gaseous MoClI, name: chloroiodomolybdenum / ωB97M-V//ωB97X-D3(BJ) (remark: not checked against measurements; probably a little low, as the bonds to iodine come out too short) / vertical electron affinity EA_v: 1.95 eV / E(neutral) − E(anion) at the anion's equilibrium geometry: 2.84 eV
gas-phase reaction Ru(CO)5 → Ru(CO)4 + CO / PBE0-D3(BJ) (remark: the same calculation in ωB97M-V missed its lab check) / ΔHr(T = 298 K): 140.5 kJ/mol / entropy change on reaction at a temperature of 298 K and a pressure of 1 bar: 164 J/(mol K)
gas-phase ion-pair formation e⁻ + In(OEt) → In⁺ + OEt⁻ + e⁻ / r2SCAN-D4//ωB97X-D3(BJ) (remark: not checked against measurements) / 0 K thermochemical threshold energy: 7.67 eV
beta-silicon nitride, Mn_Si, charge +1, spin 1, about Cs symmetry, nucleus: N with 1 Mn at 1.74 Å and 2 Si at 1.78 Å, 1.74 Å from the atom with the most spin / HSE / l = 1 component of the spin population in the atom's PAW sphere: -0.099 electrons
fcc Cu(111) / ≈10 Å melt-quenched a-Ta2ON / fcc Cu(111), lowest-energy structure out of 3 small models, stacking bottom to top, close-packed rows parallel, leads twin-related to each other / LAK + Landauer transport (remark: the same calculation in r2SCAN missed its lab check on sharp joins of pure metals; a learned potential made the glass) / areal resistance: 4.93 fΩ m² / mean probability of electron backscattering at the interface: 84.6 % / Landauer–Büttiker conductance per unit area: 0.1715 ×10¹⁵ S/m²
H2O on the Si-terminated (10-12) surface of NbSi2 / detailed balance with unit sticking on rev-vdW-DF2 (remark: this method missed its lab check on binding energies) / log₁₀ of the desorption rate coefficient in s⁻¹ at 200 °C: 10.6 / log₁₀ of the desorption rate coefficient in s⁻¹ at 300 °C: 11.3 / log₁₀ of the desorption rate coefficient in s⁻¹ at 400 °C: 11.7
amorphous indium-gallium oxide (1:2 In:Ga), O atom (bonded to 1 In and 2 Ga at 1.87 to 2.16 Å), sample 1, generated by quenching, no defect introduced / HSE06 on r2SCAN geometries (remark: such values missed their lab check; a learned potential made the glass) / ¹⁷O quadrupole coupling C_Q (eQV_zz/h): 3.00 MHz
Cu-for-W substitution in amorphous WSi2, arithmetic mean over sites / r²SCAN (remark: not checked against measurements; a learned potential made the glass) / formation energy of the substitutional atom, bulk Cu and W references: 1.04 eV
near-surface O out-diffusion in Ir(111), subsurface (up to 2.15 Å deep) → surface, most stable site of each, for the weakest-bound O at 5.2 atoms/nm² (3/cell), others still adsorbed / r2SCAN+rVV10 on rescaled rev-vdW-DF2 geometries (remark: not checked against measurements) / overall activation barrier Ea (not ZPE-corrected): 0.36 eV
gas-phase reaction SiMe → Si + Me / ωB97M-V//PBE0-D3(BJ) / bond dissociation enthalpy (BDE) at 298 K: 299.0 kJ/mol / reaction free energy at 298 K and 1 bar: 265 kJ/mol / reaction free energy at 500 K and 1 bar: 241 kJ/mol / reaction free energy at 700 K and 1 bar: 217 kJ/mol
gas-phase DEA process e⁻ + Ru(O2CH) → Ru + O2CH⁻ / r2SCAN-D4//ωB97X-D3(BJ) (remark: not checked against measurements; an atom's spin-orbit lowering may be too small) / 0 K thermochemical threshold energy: 0.28 eV
Si(001)-2×1 surface without adsorbates, band of the Si-H stretch of SiH bonded to three Si (one mode per cell) at the reacting site after the step SiH3CH3(g) → SiH2CH3* + H* (at the two atoms of one dimer (bare Si and bare Si)), 2.4 nm² surface cell / r2SCAN+rVV10 (remark: not checked against measurements; this method's intensities are noisy on Si and Ge, and weak ones by twofold or more; the product may have lower forms) / infrared band strength per cell for out-of-plane polarisation: 15 km/mol
the gas-phase reaction HfCp2(OiPr)2 → HfCp2H(OiPr) + Me2CO / ωB97M(2)//PBE0-D3(BJ) (remark: not checked against measurements) / 298 K reaction enthalpy: 175.6 kJ/mol
bare W(110) substrate, ordered monolayer of the sulfonic acid C6H6O3S (R-SO3H → RSO3* + ½ H2, R = phenyl), grafting density 3.54 molecules/nm², 1 per simulation cell / optB88-vdW on rev-vdW-DF2 geometries (remark: this kind of calculation missed its lab check; such changes were mostly too negative; noisy by about 0.05 eV) / ΔΦ: -3.07 eV
amorphous In-Ga-Zn oxide (In:Ga:Zn = 2:1:1), O atom (bonded to 1 In, 1 Ga and 1 Zn; 2.60 Å from the defect) at interstitial H (charge +1; as a hydroxyl; nearest metals Ga at 2.4 Å, In at 2.7 Å, In at 2.8 Å, Ga at 2.9 Å and Zn at 3.0 Å) / LAK on r2SCAN geometries (remark: such values missed their lab check; a learned potential made the glass) / ¹⁷O quadrupole coupling C_Q (eQV_zz/h): 5.28 MHz
HfO2 in the tetragonal P42/nmc structure with Sr replacing 3.12% of the cations, charge-balanced by vacancies on 1.56% of the O sites, +2% biaxial strain relative to the polar phase's (111) plane, lowest-energy orientation for this phase, one Hf31SrO63 SQS cell / LDA (remark: the same calculation in r2SCAN+rVV10 missed its lab check; the tetragonal cell is distorted, and is tetragonal only on average) / relative energy with respect to the ferroelectric Pca2_1 film: 13.9 meV per formula unit